{"compound": "low quartz (SiO₂)", "system": "complex formed by an oxygen interstitial and an arsenic-for-silicon substitution, in its lowest form at each charge", "method": "HSE06 hybrid DFT", "remark": "not checked against measurements", "relaxation volume in charge state -1 with the Fermi level at the valence band maximum [Å³]": 29.3, "Ω_rel for q = -1 with E_F at the conduction-band minimum [Å³]": 12.5, "biaxial strain coefficient of the formation energy ((001) plane, tensile strain positive) in charge state -1, Fermi energy at the valence-band maximum [meV/%]": -169, "dE_f/dε for uniaxial stress ∥ [100] (ε > 0 in tension, q = -1, E_F = E_VBM, min. over orientations) [meV/%]": -100, "max ∂E_form/∂ε for [100] uniaxial stress, tension positive, maximum taken over orientations, charge state q = -1, ε_F = VBM [meV/%]": -67}
{"compound": "gaseous InMe2(iBu)⁻", "system": "doublet, anion of: isobutyldimethylindium", "method": "ωB97X-D3(BJ)", "In partial atomic charge (Hirshfeld) [e]": 0.10, "q_Hirshfeld per Me ligand [e]": -0.36, "Hirshfeld charge on the isobutyl ligand [e]": -0.38, "spin population (Hirshfeld) of the indium atom": 0.74, "Hirshfeld spin population of each methyl group bound to the central atom": 0.09, "Hirshfeld spin population on the isobutyl ligand": 0.09}